DFT results

mBEEF predicts that a neutral strontium vacancy (V_Sr) in cubic Fe4LaSr3O12 in Im-3m (40-atom cell) has a mean density of states in a window of roughly ±0.4 eV centred on E_F of 0.178 states/eV per atom and a highest spin moment of any atom of 3.352 Bohr magnetons.
DFT (r2SCAN) predicts that the (100) surface of HfNb2IrO8 in Cmmm (10.2 Å film) has a surface energy γ of 1.8 J/m².
DFT (r2SCAN) gives the (110) surface of MgCd4O5 in I4/mmm (9.3 Å film) a calculated E_g of 0.5 eV.
DFT (r2SCAN) gives Cu substituting for Zn in MnZnSnSe4 in Imma (1 in 4) a unit-cell parameter a of 7.625 Å, a cell parameter along the b axis of 7.788 Å, a lattice constant c of 11.06 Å, an average bond length at the dopant site (4 nearest neighbors) of 2.436 Å and a ΔV_atom/V_atom of -1.243 %.
rVV10 gives an atomically thin sheet of trigonal ReLi2Br6 in P-31m (2 layers) (remark: not the ground state) an ionization potential of 6.3 eV.
MVS predicts that the (001) surface of VMo2 in I4/mmm (4.6 Å film) (remark: doubtful) has an E_vac − E_F of 3.9 eV.
DFT (r2SCAN) predicts that monoclinic Sn3Ag8 in C2/m has a shortest nearest-neighbor distance of 2.908 Å.
vdW-DF3-opt1 predicts that monoclinic Sn3Pt2MgSr2(010) in Cm (6.6 Å film) (remark: doubtful: it includes the strain energy of another functional's geometry) has a surface energy γ of 1.0 J/m².